With r2SCAN+D3(BJ), we obtain for a sheet of Mg2BrI3 in Pm (1 layer) a hole conductivity effective mass (directional harmonic mean) of 0.507 m_0.

With r2SCAN+SOC, we obtain for monoclinic LaYCu₂S₂Te₂ in Pc a hole conductivity effective mass (directional harmonic mean) of 0.361 m_0 and an energy of mixing ΔE_mix (reference states: YCuSTe and LaCuSTe, both in space group P21/c) of 7.189 meV atom⁻¹.

Calculations on trigonal RbK₂Nb₃O₉ in P3m1 with MVS (remark: doubtful) yield a hole conductivity effective mass (directional harmonic mean) of 1.677 m_0.

Calculations on monoclinic ordered Cd₀.₂₅Zn₀.₇₅Se₀.₅Te₀.₅ in Cm with mBEEF yield a hole conductivity effective mass (directional harmonic mean) of 0.278 m_0.

Calculations on Cs3RbGe2Cl6Br2 in Amm2 with r²SCAN yield a hole conductivity effective mass (directional harmonic mean) of 0.235 m_0.

Calculations on cubic NbCoGe in F4̄3m with PBEsol (remark: doubtful) yield a hole conductivity effective mass (directional harmonic mean) of 0.567 m_0.

With r²SCAN, we obtain for rhombohedral cesium hexafluorobromate(V) (CsBrF₆) in R3̄ (remark: doubtful) a hole conductivity effective mass (directional harmonic mean) of 4.120 m_0.

Calculations on Ca3MgNb2N6 in P1 with HSE06 yield a hole conductivity effective mass (directional harmonic mean) of 0.683 m_0.

Calculations on trigonal CaMg₅Se₆ in P31m with MS1 yield a hole conductivity effective mass (directional harmonic mean) of 0.745 m_0.

With r²SCAN, we obtain for rhombohedral Ba₂PbNb₂O₈ in R3̄m a hole conductivity effective mass (directional harmonic mean) of 1.007 m_0.

With LDA, we obtain for monoclinic Pb₂Sn₂HgS₅ in Cm (remark: doubtful) a hole conductivity effective mass (directional harmonic mean) of 0.326 m_0.

With HSEsol, we obtain for tetragonal boron antimonide (BSb) in P4₂/mnm a hole conductivity effective mass (directional harmonic mean) of 0.271 m_0.